Ti$_{8}$CoRhAl$_{6}$ (P1)
functional: r2SCAN-L
remark: doubtful: it includes the strain energy of another functional's geometry
formation enthalpy: -0.32 eV/atom

Zr3C2 (R-3m), (11-20) surface, 5.0 Å film
functional: DFT (PBEsol)
workfunction: 3.20 eV

Sc$_{2}$Ni$_{3}$Zn (P6$_{3}$/mmc), (10$\bar{1}$0) surface, d$_{slab}$ = 12.9 Å
functional: HSE06 hybrid DFT
density of states within about 0.2 eV of the Fermi energy: 0.491 states/eV per atom

Ru7Ir5 (P3m1), Co substituting for Ru (site 4 of 7), 4.76% Co
functional: r2SCAN-L
density of states within about 0.4 eV of the Fermi energy: 0.935 states/eV per atom